First-principles data

Calculations on the ligand redistribution Si(OCH₃)₄(g) + GeH₄(g) → SiH(OCH₃)₃(g) + GeH₃OCH₃(g) with transition-state theory with Eckart tunneling on PW6B95-D3(BJ)//ωB97X-D3(BJ) (remark: not checked against measurements) yield a log10 rate constant (cm3 molecule-1 s-1, 100 °C, high-P limit) of -35.8, a log10 rate constant (cm3 molecule-1 s-1, 200 °C, high-P limit) of -31.2, a log10 rate constant (cm3 molecule-1 s-1, 300 °C, high-P limit) of -28.2 and a log10 rate constant (cm3 molecule-1 s-1, 400 °C, high-P limit) of -26.1.
Calculations on Ru occupying Al sites at the coincidence-lattice interface of Al₃Sc(111) against N-terminated TiN(111) (areal solute density 1/0.87 nm⁻², commensurate 1:4 surface cells, θ = 0°, ε(TiN) = -3.4%, -3.4%) with RPBE (remark: the same calculation in r2SCAN missed its lab check; an idealized interface, with no sites tried inside the TiN; the conductor would break within itself first) yield a Δ(2γ_int) per solute atom in the Rice-Wang model, solute on the Al₃Sc fracture surface (negative = embrittling) of 0.57 eV.
With RPBE//rev-vdW-DF2, we obtain for CH₃CH₂OH on the hfac-covered Rh(111) surface (1.3 hfac nm⁻²) (1.57 nm² cell, hfac: hexafluoroacetylacetonate) (remark: the same calculation in rev-vdW-DF2 missed its lab check on clean surfaces) an adsorption energy, with more negative values meaning stronger binding of -0.18 eV.
With r2SCAN, we obtain for N on O's site next to Y on Hf's site in HfSiO4 (I41/amd) (in its lowest form at each charge) (remark: the pair may not be bound; the supercell may bias an open shell's anisotropy; not checked against measurements) a gradient of formation energy against tensile biaxial strain, (001) plane, charge -1, p-type limit (EF at VBM) of -229 meV/%, a minimum ∂E_form/∂ε over orientations, uniaxial tension along [100] with lateral relaxation, charge state -1, Fermi level at Ev of -130 meV/% and a maximum strain derivative of the defect formation energy over orientations, uniaxial tension along [100], charge state -1, Fermi level at the VBM of -87 meV/%.
With r2SCAN+rVV10 on rev-vdW-DF2 geometries, we obtain for an ordered monolayer of the thiol C18H38S (R-SH → RS* + ½ H2, R = octadecyl) on clean Cu(110) single-crystal surface (Γ = 5.58 molecules nm⁻², 1/cell) (remark: this kind of calculation missed its lab check; without the metal adatoms that real thiolates bind; such changes were mostly too negative; a thicker slab binds a little more weakly) a work function change upon coating of -0.94 eV.
With HSE06 ΔSCF on r2SCAN+rVV10 geometries, we obtain for a surface Hf atom (bonded to 3 O and 3 F, and to Cl of the adsorbate; 2.7 Å below the adsorbate-free surface's top heavy atom) beside reacted Si2Cl6 (split into Cl5FSi2 (with F from the slab, on Hf) and Cl (on Hf)) on amorphous HfO₂ bearing 6.7 fluorine atoms per square nanometer (0.84 nm⁻² coverage) (remark: its lab check passed, but had no case like this; one small patch, and a learned potential made the glass; the surface is metastable, as it has a lower form; its calibration, in a metal, may not carry over; other products may be lower; less sure for a transition metal in a compound) a Hf 4f7/2 BE (vs. E_vac of the adsorbate-free surface, one-point calibration to experiment) of 22.79 eV.
Calculations on Be_Zn in tetragonal Zn₂SnO₄ (P4₁22) (Wyckoff 4a site, 6-fold coordinated by O, mean neighbour distance 2.13 Å) with r2SCAN with HSE06 band edges + a polaron self-interaction correction yield an E_ZPL (electron capture, initial charge +1) of 2.62 eV, a relaxation energy E_rel (electron capture, initial charge +1) of 0.86 eV, a mean phonon energy ħω for electron capture at q = +1 of 54 meV, a lower bound on the Huang–Rhys factor S for electron capture in charge state +1 of 15.9, a classical ΔEb for nonradiative electron capture at charge +1 of 0.91 eV and a luminescence band width at 300 K for capture of an electron by the defect with charge +1 of 0.57 eV.
Calculations on the tetragonal polymorph of Hf₀.₅Zr₀.₅O₂ (P42/nmc) with 3.12% of its cation sites taken by Ga and 3.12% by P (σ = 0, single SQS configuration, Hf₁₅Zr₁₅GaPO₆₄) with r2SCAN+rVV10 (remark: not checked against measurements; the tetragonal cell is distorted, and is tetragonal only on average) yield a mean optical dielectric constant of 4.84.
With r2SCAN ΔSCF on r2SCAN+rVV10 geometries, we obtain for a C atom (bonded to 2 H, C and S) of intact adsorbed EtSH on clean α-Al₂O₃(11̄02) (0.82 nm⁻² coverage) (remark: its lab check passed, but had no case like this; at best metastable, as a reacted form is lower) a C 1s BE (vs. E_vac of the adsorbate-free surface, one-point calibration to experiment) of 291.37 eV.
With HSE06 on r2SCAN+rVV10 geometries, we obtain for polar orthorhombic (Pca21) ZrO2 with N on 3.12% of the anion sites and compensating vacancies on 1.56% of the O sites ((111) film at 0% biaxial strain, Zr32O61N2 cell, uniform polarization reversal through the tetragonal structure) (remark: not checked against measurements) a polarization reversal barrier of 32.2 meV per formula unit.
Calculations on wurtzite-type AlN with zinc substituted on 8.33% and hafnium on 8.33% of the cation sites (uniform switching path through layered-hexagonal, (0001) film, ε_biax = -3%, one quasirandom Al₄₀Zn₄Hf₄N₄₈ cell) with r2SCAN+rVV10 (remark: this method missed its lab check; real films switch at far lower fields) yield an intrinsic coercive field for forward switching, from the steepest slope of the energy path of 47.5 MV/cm and a backward-switching intrinsic Ec, from the steepest gradient of the energy–polarization path of 46.8 MV/cm.
With BEEF-vdW + harmonic transition-state theory on rescaled rev-vdW-DF2 geometries and vibrations, we obtain for N in-diffusion at Si/Ti-terminated Ti₅Si₃(0001) (N coverage 2.1 atoms/nm², from the most stable surface site to the most stable subsurface site up to 2.15 Å deep) (remark: not checked against measurements) a decadic logarithm of the 200 °C rate coefficient in s⁻¹ of 6.8, a decadic logarithm of the 300 °C rate coefficient in s⁻¹ of 7.9 and a decadic logarithm of the 400 °C rate coefficient in s⁻¹ of 8.6.
Calculations on the third intermediate in the aqueous cleavage of the Si-O bond of SiF3-OGa(OH)2(H2O) (a cluster model of a silicate of Ga) by F⁻ (3 further explicit waters, etchant at 1 mol/L, associative path; at this point: adduct) with ωB97M-V/SMD//B3LYP-D4 yield a Wiberg index of the scissile Si–O bond to the leaving group of 0.46, an IAO partial charge of the central Si of 1.99 e and a charge of the departing O atom in the intrinsic atomic orbital basis of -0.83 e.
With optB88-vdW//rev-vdW-DF2, we obtain for CH₃CCH* → CH₃CC* + H* over the clean Al-terminated D023-ZrAl₃(110) surface (remark: not checked against measurements) a ΔE_rxn (species adsorbed separately) of 0.72 eV.
With RPBE on r2SCAN+rVV10 geometries, we obtain for a short-circuited TaC(001)/Hf₀.₅Zr₀.₅O₂(001)/TaC(001) heterostructure with Hf₀.₅Zr₀.₅O₂ in the polar orthorhombic phase (Pca2_1) (8-cation-layer ordered-alloy film, NaCl-type TaC coherently strained to it, single domain, atomically abrupt interfaces, cubic fluorite as the polarization reference) (remark: the same calculation in HSE06 missed its lab check; the electrode is strained by up to 5.3%) a Schottky barrier for electrons ΦBn (P away from the contact) of 2.58 eV, an electron Schottky barrier height with polarization pointing toward the interface of 1.14 eV, a φBp at the interface where P points from the electrode into the film of 1.59 eV and a Φp (P pointing toward the interface) of 3.04 eV.
With DD-PBE0 on HSE06 geometries, we obtain for Mn_In in ZB InP (charge -1, spin 5/2, about Td symmetry, nucleus: P with 4 In at 2.56 Å, 10.55 Å from the atom with the most spin, mean of 12 alike) a net spin within the atom's Voronoi cell of 0.001 electrons.
Calculations on the etch step (*O)2SiF2 + CHF3(g) → (*O)SiF3 + *OCHF2 (CHF3 breaking the Si-O back bond; once the site has reacted with 1 HF) on amorphous SiO₂ with 4.1 × 10¹⁴ F atoms/cm² (Si center, neighbors before reaction F (1.56 Å), F (1.57 Å), O (1.60 Å) and O (1.60 Å), scission of the 1.60 Å bond, 1.45 nm² cell) with r2SCAN+rVV10 (remark: one patch of a glass that a learned potential made; one site of one small amorphous model; the surface is metastable, as it has a lower form; charges from the smooth valence density) yield a net Bader charge on the Si atom involved in the reaction at the transition state of 3.29 e, a net Bader charge on the O atom involved in the reaction at the transition state of -1.54 e, a net Bader charge on the C atom involved in the reaction at the transition state of 1.66 e and a net Bader charge on the F atom involved in the reaction at the transition state of -0.83 e.
Calculations on a C atom (bonded to 2 H, O and C; one of 4 alike) of intact adsorbed Si(OEt)4 on bare C54-TiSi2(001) (coverage 0.64 per nm²) with PBEsol ΔSCF on r2SCAN+rVV10 geometries (remark: its lab check passed, but had no case like this; the thin slab distorts; the surface is metastable, as it has a lower form) yield a BE(C 1s) relative to the Fermi edge with single-line experimental calibration of 286.55 eV.
With LAK on r2SCAN geometries, we obtain for Be-doped 3C-SiC (F-43m, 7.6×10²⁰ cm⁻³, 1.56% of Si sites substituted) (regular array of uncharged dopant atoms, r2SCAN-optimized cell of the undoped host, site point group 3m, spin-orbit effects omitted) (remark: not checked against measurements) a calculated EC − EV of the undoped host of 2.134 eV.
Calculations on W on In's site next to Zn on Ga's site in InGaZnO4 (P2/m) (Ga and Zn ordered in rows, charge +1, spin 1/2, on the In site with 6 O at a mean 2.19 Å, about C1 symmetry, nucleus: Zn with 5 O at 1.96 to 2.25 Å, part of the defect, 3.68 Å from the atom with the most spin) with HSE06 (remark: the isotropic part lacks core polarization) yield a ⁶⁷Zn principal hyperfine coupling constant (smallest in magnitude) of 1.08 MHz, an intermediate-magnitude principal value of the ⁶⁷Zn hyperfine tensor of 1.17 MHz and a ⁶⁷Zn principal hyperfine coupling constant (largest in magnitude) of 1.34 MHz.
Calculations on a surface W atom (bonded to O and 10 W, and to C of the adsorbate; 1.1 Å below the adsorbate-free surface's top heavy atom; one of 2 alike) beside reacted Mo(CO)6 (split into C5MoO5 (on O) and CO (on W)) on W(110) surface with a 1/2 ML (2×1) oxygen overlayer in threefold sites (0.88 nm⁻² coverage) with r2SCAN+rVV10 (remark: other products may be lower) yield a d_W-O of 2.14 Å, a smallest bond length d(W–W) of 2.66 Å, a largest bonded W–W distance of 3.29 Å and a surface–adsorbate W–C bond length of 2.00 Å.
With HSE06 on r2SCAN geometries, we obtain for a Ga atom (neighbours O at 1.83, 1.84 and 1.87 Å; H at 1.53 Å; nearest metal Ga at 3.01 Å; 1.53 Å from the defect) at interstitial H (charge -1; as H on metal; nearest metals Ga at 1.5 Å, Ga at 2.6 Å, Ga at 2.6 Å, Ga at 2.7 Å and Ga at 3.4 Å) in amorphous form of Ga₂O₃ (remark: such values missed their lab check; a learned potential made the glass; usually not the lowest form at this charge) a quadrupole interaction constant C_Q of the ⁷¹Ga nucleus of -24.4 MHz and an EFG asymmetry parameter η of 0.60.
With RPBE on r2SCAN geometries, we obtain for Cu on Si's site in ZrSi2 (Cmcm) (the lowest of the inequivalent sites, rich limits set by the pure elements or spontaneous vacancies, ignoring other compounds) (remark: not checked against measurements) a Cu impurity formation energy in the Zr-rich limit, referenced to bulk Cu of -0.72 eV and a Cu impurity formation energy in the Si-rich limit, referenced to bulk Cu of 0.11 eV.
With r2SCAN+rVV10, we obtain for ZnEt2 adsorbed on bare tetragonal W2N(001), of the β-Mo2N type (coverage 0.68 per nm², intact) (remark: the surface is metastable, as it has a lower form; at best metastable, as a reacted form is lower in r2SCAN+rVV10) a surface distortion energy of 0.23 eV, a distortion energy of the adsorbate, E_dist,ads of 0.92 eV, an interaction energy of the deformed adsorbate and surface of -3.72 eV and a change in nonlocal dispersion energy on adsorption of -0.68 eV.